Computed values

Formula & Symmetry & System & Theory & Remark & Result \\
\hline
YTaSi$_2$ & Pmc2$_1$ & - & PBE & - & density of states within about 0.2 eV of the Fermi level 0.265 states/eV per atom \\
orthorhombic NiGe & Pnma & - & PBE+rVV10L & - & density of states within about 0.2 eV of the Fermi level 0.324 states/eV per atom \\
CrN & P-6m2 & (11-20) surface, 9.4 Å film & r2SCAN+rVV10 & - & density of states within about 0.2 eV of the Fermi level 0.858 states/eV per atom \\
CoPdNi(11$\bar{2}$0) surface & P3m1 & slab thickness = 3.9 Å & revPBE & - & density of states within about 0.2 eV of the Fermi level 1.354 states/eV per atom; spin polarisation near the Fermi level -74.67 %; largest spin moment on one atom 2.063 μB \\
rock-salt cadmium oxide(0 0 1) surface & - & slab thickness = 11.9 Å & PBEsol & doubtful & density of states within about 0.2 eV of the Fermi level 0.066 states/eV per atom \\
PdNiSi$_2$(0 1 0) surface & P2$_1$/m & slab thickness = 6.7 Å & LDA & - & density of states within about 0.2 eV of the Fermi level 0.398 states/eV per atom \\
LuTiN$_2$(1 1 0) surface & P4/mmm & slab thickness = 6.7 Å & PBE & doubtful & density of states within about 0.2 eV of the Fermi level 0.210 states/eV per atom \\
β-strontium disilicide(1 1 0) surface & - & slab thickness = 6.3 Å & PBE & - & density of states within about 0.2 eV of the Fermi level 0.355 states/eV per atom \\